1. α-cristobalite SiO2(101) with 4.9 single silanols per nm², band of the O-H stretch of weakly hydrogen-bonded OH bonded to Si (the higher in wavenumber of 2 such; 2 modes per cell) at the reacting site after the step O-H* + HfCl4 → O-HfCl3* + HCl, 1.6 nm² cell: r2SCAN+rVV10 (remark: such values missed their lab check in r2SCAN+rVV10; the product may have lower forms) harmonic wave number of the lowest-energy mode in the band 3777 cm⁻¹, position of the band's highest-lying mode in the harmonic approximation 3783 cm⁻¹
2. fluorinated monoclinic HfO2(-111), with 18.3 F per nm², band of the Hf-F stretch of F bonded to three Hf (mixed with the skeletal bend at Hf bonded to five F and four O; skeletal bend at Hf bonded to four F and three O; 5 modes per cell), simulation cell of 1.3 nm²: r2SCAN+rVV10 (remark: such values missed their lab check in r2SCAN+rVV10; less sure, as it couples to atoms that were held) harmonic wave number of the lowest-energy mode in the band 361 cm⁻¹, position of the band's highest-lying mode in the harmonic approximation 384 cm⁻¹
3. (2×1) Si(001) with H termination everywhere else, band of the antisymmetric deformation of SnH3 bonded to Ge (2 modes per cell) at the reacting site after the step SnH4(g) → SnH3* + H* (at the two atoms of one dimer (bare Ge and bare Ge)), simulation cell of 2.4 nm²: r2SCAN+rVV10 (remark: the product may have lower forms) harmonic wave number of the lowest-energy mode in the band 714 cm⁻¹, position of the band's highest-lying mode in the harmonic approximation 718 cm⁻¹
4. GaN(0001) with 0.75 ML NH2 and 0.25 ML NH3 on the top-layer Ga atoms, band of the scissor of NH2 bonded to Ga (the 4th highest in wavenumber of 4 such; 3 modes per cell), simulation cell of 1.0 nm²: r2SCAN+rVV10 (remark: the slab has an unscreened polarization field) harmonic wave number of the lowest-energy mode in the band 1512 cm⁻¹, position of the band's highest-lying mode in the harmonic approximation 1522 cm⁻¹, harmonic infrared absorption frequency for surface-normal polarisation 1512 cm⁻¹, harmonic vibrational frequency (E ∥ surface) 1522 cm⁻¹
5. fully passivated Ge(100)-2×1 with one OH on each dimer atom along one side of the row and one H on each along the other, band of the symmetric C-H stretch of CH3 bonded to N (6 modes per cell) at the reacting site after the step O-H* + Hf(NMe2)4 → O-Hf(NMe2)3* + HNMe2, simulation cell of 1.3 nm²: r2SCAN+rVV10 (remark: the product may have lower forms) harmonic wave number of the lowest-energy mode in the band 2921 cm⁻¹, position of the band's highest-lying mode in the harmonic approximation 2940 cm⁻¹, harmonic infrared absorption frequency for surface-normal polarisation 2937 cm⁻¹, harmonic vibrational frequency (E ∥ surface) 2929 cm⁻¹
6. hydroxylated α-Al2O3(0001) slab bearing 15.3 bridging OH per square nanometer of surface, band of the bend of OH bonded to two Al (the highest in wavenumber of 4 such; 6 modes per cell) at the reacting site before the step O-H* + O-MoF5* → (O)2MoF4* + HF (earlier: MoF6 binds at O-H and loses F as HF), simulation cell of 1.4 nm²: r2SCAN+rVV10 (remark: such values missed their lab check in r2SCAN+rVV10) harmonic wave number of the lowest-energy mode in the band 910 cm⁻¹, position of the band's highest-lying mode in the harmonic approximation 994 cm⁻¹
7. (0001)-oriented β-Si3N4 with 6.0 NH2 and 6.0 NH surface species per nm², band of the Si-N stretch of NH2 bonded to Si (mixed with the motion of the slab's own bonds; 3 modes per cell) at the reacting site after the step N-H* + MoF6 → N-MoF5* + HF, simulation cell of 1.5 nm²: r2SCAN+rVV10 (remark: such values missed their lab check in r2SCAN+rVV10; the product may have lower forms) harmonic wave number of the lowest-energy mode in the band 850 cm⁻¹, position of the band's highest-lying mode in the harmonic approximation 874 cm⁻¹, harmonic infrared absorption frequency for surface-normal polarisation 871 cm⁻¹, harmonic vibrational frequency (E ∥ surface) 859 cm⁻¹
8. clean (0001) surface of ruthenium, band of the in-plane vibration of H bonded to three Ru (2 modes per cell) at the reacting site before the step Br* + H* → HBr (earlier: HBr dissociates at a bond to H), simulation cell of 1.0 nm²: r2SCAN+rVV10 (remark: such values missed their lab check in r2SCAN+rVV10) harmonic wave number of the lowest-energy mode in the band 788 cm⁻¹, position of the band's highest-lying mode in the harmonic approximation 815 cm⁻¹
9. AlN(10-10) passivated with one NH2 group on every outermost Al and one H atom on every outermost N, band of the antisymmetric deformation of CH3 bonded to C (mixed with the antisymmetric deformation of CH3 bonded to N; scissor of CH2 bonded to C and N; 5 modes per cell) at the reacting site after the step N-H* + Hf(NEtMe)4 → N-Hf(NEtMe)3* + HNEtMe, simulation cell of 0.9 nm²: r2SCAN+rVV10 (remark: noisy force constants; the product may have lower forms) harmonic wave number of the lowest-energy mode in the band 1460 cm⁻¹, position of the band's highest-lying mode in the harmonic approximation 1496 cm⁻¹
10. sphalerite-type ZnS(110) with a 2:1 mix of molecular and dissociated (SH + H) H2S, totaling one molecule per surface Zn, band of the S-H stretch of SH2 bonded to Zn (the 2nd highest in wavenumber of 6 such; 3 modes per cell), simulation cell of 1.2 nm²: r2SCAN+rVV10 harmonic wave number of the lowest-energy mode in the band 2404 cm⁻¹, position of the band's highest-lying mode in the harmonic approximation 2449 cm⁻¹, harmonic infrared absorption frequency for surface-normal polarisation 2446 cm⁻¹, harmonic vibrational frequency (E ∥ surface) 2431 cm⁻¹